formula  space group  case  functional  mean S–O distance (defect S to 2 O neighbours) [Å]
monoclinic HfO2  P21/c  Lu on Hf's site next to S on O's site, charge +3, at a 3-fold site of O, C1 symmetry  HSE06 at r2SCAN's lattice  1.576